Calculated properties

Calculations on TaNd3O7 [Cmcm] with r²SCAN (remark: 4f levels left out) yield an energy above the convex hull of 7 meV atom⁻¹, a ρ_calc of 7.63 g/cm³ and a DFT+SOC formation energy of -3.567 eV atom⁻¹.
Calculations on Mn3LiFr2F12 [R-3] with r2SCAN+U yield an effective density of states for holes at T = 300 K of 8.2e+19 cm⁻³, a valence-band separation E_v1 − E_v2 within the VBM spin channel of 0.82 eV and an energy separation between the spin-up and spin-down valence-band maxima of 2.43 eV.
Calculations on ZrTaPd4 [Cmmm] with r²SCAN yield an abs. cross section per particle volume (small sphere in water, 400–700 nm) of 7.8 μm²/μm³ and an abs. cross section per particle volume (small sphere in water, 700–1350 nm) of 7.4 μm²/μm³.
With r²SCAN, we obtain for Zn7Cu4La3 [C2/m] a Re ε_r at 633 nm wavelength of -11 and an imaginary permittivity ε″ at 633 nm of 20.
With r²SCAN, we obtain for CaMg3O4 [Cmmm] a B_0 of 149 GPa.
With r²SCAN, we obtain for Sr4PdTi3O12 [P-1] a hole effective mass along the c axis of 40 m0 and a hole effective mass perpendicular to that direction of 2.5 m0.
With r²SCAN, we obtain for Pt7Rh5 [C2/m] a single-crystal elastic constant C44 of 127 GPa, a single-crystal elastic constant C55 of 120 GPa, a single-crystal elastic constant C66 of 125 GPa, a single-crystal elastic constant C15 of -1.0 GPa, a single-crystal elastic constant C25 of -0.5 GPa and a single-crystal elastic constant C35 of -1.6 GPa.
Calculations on In8AgMg2 [P4/mmm] with r²SCAN yield a shortest Ag–In distance of 2.90 Å, a shortest In–In bond length of 3.19 Å and a shortest Mg–In distance of 3.21 Å.
With r²SCAN, we obtain for Cs4B2S5 [Cm] a bandgap (r2SCAN, SOC not included) of 2.08 eV.
With HSE, we obtain for TiTl2Sb2Se6 [C2/m] a calculated E_g (direct) of 1.05 eV, a calculated energy gap including spin-orbit interaction of 0.97 eV and a calculated minimum direct band gap with spin-orbit coupling of 1.01 eV.
Calculations on IrMnMoSi [F-43m] with r2SCAN + spin-orbit coupling yield a total spin magnetisation (μ₀M_spin) of 0.45 T.
Calculations on SnNb5B2 [I4/mcm] with r²SCAN yield a ħω_p (intraband, unscreened) of 2.79 eV, a position of the lowest plasmon resonance of 20.27 eV, a solar absorptance at zero transmittance of 45 %, a daylight transmittance of a 10 nm film of 23 %, a width of the energy range where the principal components of Re ε differ in sign of 0.00 eV and an average interband contribution to Im(ε) in the 800–2500 nm range of 39.
With r2SCAN+rVV10, we obtain for ScYRbBr6 [P-31c] a cell volume per atom of 36.2 A^3/atom.
Calculations on La2RuC4 [Ibam] with r²SCAN yield a single-crystal elastic constant C44 of 26.3 GPa, a single-crystal elastic constant C55 of 43.9 GPa and a single-crystal elastic constant C66 of 38.6 GPa.
With r2SCAN+rVV10, we obtain for YCa2SrSe4 [P2/m] a ħω_p (intraband, unscreened) of 3.30 eV, a minimum unscreened plasma energy over polarizations of 3.12 eV, a position of the lowest plasmon resonance of 1.48 eV, a width Δ(ħω) of the transparency band above the plasmon of 2.15 eV, a solar absorptance at zero transmittance of 71 % and a daylight transmittance of a 10 nm film of 93 %.
Calculations on Au3SbS3 [R3c] with r²SCAN yield a cell volume per atom of 22.9 A^3/atom.
Calculations on Sn5Ca3 [Cmcm] with r²SCAN yield a width of the energy range where the principal components of Re ε differ in sign of 0.00 eV and an average interband contribution to Im(ε) in the 800–2500 nm range of 37.
Calculations on C4H12N2O13Sr2 [P-1] with r2SCAN+rVV10 yield a DOS effective mass m_d* of the conduction band of 9.5 m0, a conduction band effective density of states N_c at 300 K of 7.4e+20 cm⁻³, an E_CB2 − E_CB1 of 0.05 eV, an effective mass of a hole (m*_h) of 9.6 m0, a m*_DOS,h of 14 m0 and an effective density of states for holes at T = 300 K of 1.3e+21 cm⁻³.
Calculations on RuSn4 [I4/mmm] with r²SCAN yield an average net Bader charge per Ru atom of -0.76 e and an average net Bader charge per Sn atom of 0.19 e.
With r²SCAN, we obtain for Zr3MgN [Pm-3m] an ε_2^inter(3 eV) of 15 and an ε_2^inter(5 eV) of 5.8.
Calculations on Ba4GeBr4 [C2/m] with r2SCAN+rVV10 yield a m_e* along b of 0.38 m0, an electron effective mass at 6° from [10−1] of 0.55 m0 and an electron effective mass at 28° from [101] of 1.1 m0.
Calculations on BaV3B4O12 [P1] with r2SCAN+U yield a DOS effective mass m_d* of the conduction band of 9.3 m0, a conduction band effective density of states N_c at 300 K of 7.1e+20 cm⁻³, an energy of the next same-spin conduction band above the lowest conduction band of 0.01 eV, an energy offset to the CBM of the other spin channel of 1.21 eV, an effective mass of a hole (m*_h) of 12 m0 and a m*_DOS,h of 9.4 m0.
With r²SCAN, we obtain for magnesium orthostannate [Pbam] a mean Mg Bader volume of 4.8 Å³, a mean Sn Bader volume of 9.8 Å³ and a mean O Bader volume of 14.6 Å³.
With r2SCAN shifted to the HSE06 gap, we obtain for SrSc2O4 [Cmcm] a n_∞ of 1.97, an optical dielectric constant of 3.89, an index of refraction at 589 nm of 2.01, a Δn (long-wavelength limit) of 0.022, a Δn(589 nm) of 0.025 and an Abbe value of 39.